First-principles data

CH2C(O)CHC(CH)O on the (100) surface of rhodium by optB88-vdW//rev-vdW-DF2 (remark: the same calculation in rev-vdW-DF2 missed its lab check) → formation energy relative to CH4(g), H2O(g) and H2(g) 4.62 eV
CH3O on the Ru(0001) surface at a 2,4-dimethylpentadienyl precoverage of 1.3 nm⁻², 1.59 nm² cell, dmpd: 2,4-dimethylpentadienyl by RPBE//rev-vdW-DF2 (remark: the same calculation in rev-vdW-DF2 missed its lab check on clean surfaces) → formation energy relative to CH4(g), H2O(g) and H2(g) 1.33 eV